| formula | symmetry | system | theory | remark | result |
|---|---|---|---|---|---|
| ordered CdS₀.₅Te₀.₅ | No. 115 | - | PET-OMat-S (machine-learned potential) | without LO-TO splitting | highest-frequency Γ mode without LO–TO splitting 221 cm-1 |
| Cd3S2Se | P3m1 | -3% biaxial strain in the (10-10) plane | PBEsol | - | me* 0.10 m0 |